* the gas-phase reaction Mg(Me-amd)2 + H2O → Mg(OH)(Me-amd) + HMe-amd, Me-amd: N,N'-dimethylacetamidinato: transition-state theory on PBE0-D3(BJ) (remark: not checked against measurements; the saddle lies below the separated products; the reactants first form a complex; the barrier from the reactants' complex may be much higher) base-10 logarithm of the per-molecule reaction rate in s⁻¹ at 200 °C and p(co-reactant) = 100 Pa 3.5, base-10 logarithm of the per-molecule reaction rate in s⁻¹ at 300 °C and p(co-reactant) = 100 Pa 4.5, base-10 logarithm of the per-molecule reaction rate in s⁻¹ at 400 °C and p(co-reactant) = 100 Pa 5.3
* freestanding ZrO₂ membrane with (011) faces and 8 cation layers, derived from the monoclinic P21/c polymorph, with 3 HF taken up on each face per 38 Å² cell: LDA on r2SCAN+rVV10 geometries (remark: not checked against measurements; sensitive to the arrangement of H) abs. face-to-face vacuum-level offset 0.00 eV